With r2SCAN with HSE06 band edges, we obtain for PdGe on InGaAs2(001) (remark: this method failed a lab check: a barrier's change between two contacts on one III–V crystal; this method failed a lab check: a barrier's change between two nitrides or other such compounds on Si or Ge) a Schottky barrier Φn of 0.08 eV and a Schottky barrier Φp of 0.43 eV.
Calculations on GaN/In0.375Ga0.625N on ZnO(0001) with HSE06+SOC (remark: this method failed a lab check: barrier for holes) yield a valence band discontinuity ΔEv (positive if higher in GaN) of -0.298 eV.
With HSE06+SOC, we obtain for the InP/In0.5Al0.0625Ga0.4375As heterojunction, (001) orientation, at the in-plane lattice constant of InP a conduction band discontinuity ΔEc (positive if higher in In0.5Al0.0625Ga0.4375As) of -0.235 eV, a valence band discontinuity ΔEv (positive if higher in InP) of -0.407 eV, a computed Eg(InP) of 1.384 eV and a computed Eg(In0.5Al0.0625Ga0.4375As) of 0.742 eV.
Calculations on monolayer MoS2 on TiC(100) with r2SCAN+rVV10 with HSE06 band edges (remark: this method failed a lab check: a barrier's change between two contacts, against spectra) yield a Schottky barrier Φn of 0.502 eV and a Schottky barrier Φp of 1.575 eV.
With r2SCAN+rVV10, we obtain for ScGe(010)/Cr2AlC(10-10) a work of separation of 1.62 J m-2, a shortest distance across the interface of 2.10 Å and a V_CPD of -1.58 eV.
Calculations on ferroelectric orthorhombic ZrO2(100)/BaNiF6(10-10) with r2SCAN+rVV10 yield a work of separation of 0.65 J m-2, a shortest distance across the interface of 2.10 Å and an interfacial dipole of -0.30 eV.
Calculations on single-layer MoTe2 with an Al0.6Ta0.4O1.63N0.18 overlayer with r2SCAN with hybrid band edges (remark: a learned potential made the glass; this method failed its lab check) yield a conduction band discontinuity (barrier for electrons) of 0.937 eV and a valence band discontinuity (barrier for holes) of 3.118 eV.
Calculations on Al3Sc(111) deposited on HfSi(210) with r2SCAN+rVV10 yield a work of separation of 2.56 J m-2, a work of adhesion (lesser of the work of separation and twice the metal surface energy) of 2.56 J m-2, a Young contact angle θY of 45 degrees and an interlayer distance at the interface of 2.01 Å.
With r2SCAN with HSE06 band edges, we obtain for the NbS/GaN(000-1) metal-semiconductor junction (remark: this method failed its lab check) a Schottky barrier Φn of 0.94 eV and a Schottky barrier Φp of 2.22 eV.
Calculations on a bilayer with Mo0.75W0.25S2 on top of MoSi2N4 with HSE06 with r2SCAN's spin-orbit shift yield a computed Eg(MoSi2N4) of 2.396 eV and a computed Eg(Mo0.75W0.25S2) of 2.064 eV.
Calculations on HfMo2(110)/CuInS2(110) with r2SCAN+rVV10 yield a shortest distance across the interface of 2.33 Å and an interfacial dipole of -0.69 eV.
Calculations on Pd2Ge(10-10)/Sc5Si3(10-11) with r2SCAN+rVV10 yield a work of separation of 3.56 J m-2, a shortest distance across the interface of 2.40 Å and a V_CPD of 1.23 eV.